Simulation summary

α-cristobalite SiO2(101) with 2.4 OSiMe3 and 2.4 OH per nm², band of the antisymmetric Si-C stretch of CH3 bonded to Si (mixed with the rock of CH3 bonded to Si; one mode per cell) at the reacting site after the step O-H* + SiMe3(NMe2) → O-SiMe3* + HNMe2, 1.6 nm² cell
functional: rev-vdW-DF2
remark: not checked against measurements; one of several forms of this termination; the product may have lower forms
infrared band strength per cell for out-of-plane polarisation: 0.0 km/mol

amorphous InGaZnO4 with 6.9 OH per nm², band of the bend of OH bonded to In and Zr (the 3rd highest in wavenumber of 3 such; one mode per cell) at the reacting site after the step O-ZrCl3* + H2O → O-ZrCl2(OH)* + HCl (earlier: ZrCl4 binds at O-H and loses Cl as HCl), 1.2 nm² cell
functional: PBEsol
remark: not checked against measurements; one small patch, and a learned potential made the glass; other bonds also changed, which the equation doesn't show; the product may have lower forms; rough, from few k-points
integrated IR absorption intensity per cell, summed over both in-plane polarisations: 120 km/mol

otherwise H-covered Si(111), band of the Si-H stretch of SiH bonded to three Si (one mode per cell) at the reacting site after the step SiH2Cl2(g) → SiH2Cl* + Cl* (at two neighbouring top atoms (bare Si and bare Si)), 1.2 nm² cell
functional: r2SCAN+rVV10
remark: not checked against measurements; the product may have lower forms
infrared band strength per cell for out-of-plane polarisation: 5.9 km/mol

hydroxylated monoclinic HfO₂(-111) with terminal and bridging OH densities of 2.3 and 2.3 nm⁻² respectively, band of the bend of OH bonded to two Hf (the 3rd highest in wavenumber of 4 such; one mode per cell) at the reacting site after the step O-H* + RuCp2 → O-Ru(C5H5)* + CpH, 1.3 nm² supercell
functional: PBEsol
remark: not checked against measurements; the product may have lower forms; rough, from few k-points
integrated IR absorption intensity per cell, summed over both in-plane polarisations: 110 km/mol

(0001) face of beta-Si₃N₄ carrying 6.0 NH₂ sites and 6.0 NH sites per nm², band of the symmetric C-H stretch of CH3 bonded to C (one mode per cell) at the reacting site after the step N-Hf(NH2)(NEtMe)2* + NH3 → N-Hf(NH2)2(NEtMe)* + HNEtMe (earlier: Hf(NEtMe)4 binds at N-H and loses NEtMe as HNEtMe, then NH3 replaces the grafted group's NEtMe with NH2, releasing HNEtMe), 1.5 nm² supercell
functional: r2SCAN+rVV10
remark: not checked against measurements; the product may have lower forms
infrared band strength per cell for out-of-plane polarisation: 0.5 km/mol

clean Ir(111) surface, band of the C-H stretch of CH bonded to two C, Ir and Pt (2 modes per cell) at the reacting site after the step Pt(MeCp)Me3 → C9H15Pt* + H* (Pt(MeCp)Me3 dissociates at a C-H bond of the ring's methyl), 1.0 nm² supercell
functional: PBEsol
remark: not checked against measurements; the product may have lower forms
infrared band strength per cell for out-of-plane polarisation: 0.3 km/mol

clean Co(0001) surface, band of the antisymmetric Co-O stretch of O bonded to three Co (2 modes per cell) at the reacting site after the step MoO2Cl2 → MoOCl2* + O*, 0.8 nm² supercell
functional: PBEsol
remark: not checked against measurements; the product may have lower forms
infrared band strength per cell for out-of-plane polarisation: 0.0 km/mol

clean Ru(0001) surface, band of the antisymmetric C-H stretch of CH3 bonded to three Ru (one mode per cell) at the reacting site after the step AlMe2(OiPr) → AlMe(OiPr)* + Me*, 1.0 nm² supercell
functional: rev-vdW-DF2
remark: not checked against measurements; the product may have lower forms
infrared band strength per cell for out-of-plane polarisation: 0.0 km/mol